* KTb2CuTe4 [Cmcm, orthorhombic]: r2SCAN bulk modulus K 38 GPa
* HgGa4As4Se [R3m]: r2SCAN bulk modulus K 67 GPa
* Sb4Se3 [R-3m]: r2SCAN+rVV10 bulk modulus K 36 GPa
* Cu2HgSiSeS3 [Cm, monoclinic]: r2SCAN bulk modulus K 76 GPa